Calculated properties

1. K2 Si1 (space group No. 166), (01-15) surface: r²SCAN+rVV10 surface energy σ 0.26 J/m^2
2. Mg2HgSe3 (space group Cmc21), (100) surface: r²SCAN+rVV10 surface energy σ 0.43 J/m^2
3. SrZn4Ge3 (space group P4/mmm), (101) surface: r²SCAN surface energy σ 0.70 J/m^2
4. Ag8Cd3HfGe4Te12Se4 (space group Cm), (010) surface: r²SCAN+rVV10 (remark: perhaps lowered by a distortion) surface energy σ 0.30 J/m^2
5. anti-Th3P4-type La4Sb3, (4 1 1) surface: GGA-PBEsol surface energy σ 0.96 J/m^2
6. Co14 Ni1 (space group No. 136), (1 1 1) surface: r²SCAN surface energy σ 2.45 J/m^2
7. Ca8Mg8SbO4(AsO4)7F8 (space group C2), (201) surface: r²SCAN (remark: perhaps lowered by a distortion) surface energy σ 0.86 J/m^2
8. Cu2ZrCl6 (space group P1), (012) surface: r²SCAN+D4 surface energy σ 0.12 J/m^2
9. Al20 Gd11 O48 Sc1 (space group No. 22), (0 0 1) surface: r²SCAN (remark: may be polar) surface energy σ 2.06 J/m^2
10. Co1 Pt1 Ti1 (space group No. 107), (1 0 1) surface: r²SCAN surface energy σ 2.22 J/m^2
11. Ni2SiO4 (space group Fd-3m), (100) surface: r²SCAN (remark: may be polar) surface energy σ 2.17 J/m^2
12. Cu6 S42 Si5 Y18 Zr1 (space group No. 146), (0001) surface: r²SCAN (remark: may be polar) surface energy σ 0.83 J/m^2
13. La1 Mn2 N1 P1 (space group No. 63), (1 3 2) surface: r²SCAN surface energy σ 1.40 J/m^2
14. ordered Hf0.5Zr1.5C (space group No. 166), (02-21) surface: r²SCAN surface energy σ 2.30 J/m^2
15. SrV4O9 (space group P4/n), (001) surface: r²SCAN+U surface energy σ 0.49 J/m^2
16. cubic Ca2Ge, (1 1 0) surface: r²SCAN+rVV10 surface energy σ 0.81 J/m^2